HSE06+D3(BJ) run on antimony sulfobromide (SbSBr) (C2/m, monoclinic) finished: calculated largest energy gap near the Fermi level = 2.143 eV, calculated HOMO-LUMO energy gap ΔEHL = 2.143 eV; vs experiment: SbSBr (Pnma): band gap = 2.2 eV (single crystal, photoconductivity spectrum)
r2SCAN meta-GGA run on Rh2Y2Zn(010) surface (Immm, orthorhombic), t_film = 8.7 Å finished: surface energy γ = 1.5 J/m2
HISS+SOC run on Ti4Rh2Pt2Cu3AgAl4 (I-42m) finished: near-Fermi-level density of states (DOS, window half-width ≈ 0.4 eV) = 0.401 states/eV per atom
r2SCAN meta-GGA run on MgNi2Si2Y (P-3m1, trigonal) finished: calculated energy band gap = 0.0 eV
optB88-vdW run on MgRu2V(110) surface (P4/mmm, tetragonal), t_film = 8.4 Å finished: electron work function = 4.3 eV
r2SCAN+D3(BJ) run on Ca3N3V(001) surface (Cmcm, orthorhombic), t_film = 12.5 Å finished: ionization potential = 3.0 eV
GFN1-xTB (tight binding) run on Al2InGaP3Sb (Amm2) finished: bulk modulus = 72 GPa
r2SCAN meta-GGA run on cobalt aluminide (CoAl) (P2_13, cubic), (001)-oriented surface, t_film = 9.1 Å finished: net magnetic moment μ = 0.4 Bohr magnetons per atom
optB88-vdW run on CuInPd2(100) surface (I4/mmm, tetragonal), t_film = 10.1 Å finished: calculated energy band gap = 0.0 eV
B3PW91 run on Ge2Mg3O8Zn (R-3m, rhombohedral) finished: calculated largest energy gap near the Fermi level = 4.612 eV, calculated HOMO-LUMO energy gap ΔEHL = 4.612 eV
r2SCAN+rVV10 run on Cr2MoN4Nb (P3m1, trigonal), N_i[0] defect, 32-atom host supercell (remark: doubtful: the cells may be in different spin or electronic states, so their differences needn't come from the stated change) finished: near-Fermi-level density of states (DOS, window half-width ≈ 0.4 eV) = 0.380 states/eV per atom, total magnetic moment per cell = 8.45 μB
HSE12s run on Mo3W5(110) surface (P4/mmm, tetragonal), t_film = 11.1 Å (remark: doubtful: it includes the strain energy of another functional's geometry) finished: surface energy γ = 3.7 J/m2
vdW-DF-cx run on HInO3S (P-1, triclinic) finished: mean atomic volume = 12 Å3/atom
r2SCAN meta-GGA run on GaAlNAs (P2221), Se substituting for As, 1 in 8 finished: near-Fermi-level density of states (DOS, window half-width ≈ 0.4 eV) = 0.067 states/eV per atom
rVV10 run on La2GeI2 (R-3m), sheet, 1 layer finished: EA = 4.6 eV
r2SCAN meta-GGA run on InLaTe3Zn (P2_1/m, monoclinic) finished: electron effective mass = 0.24 m₀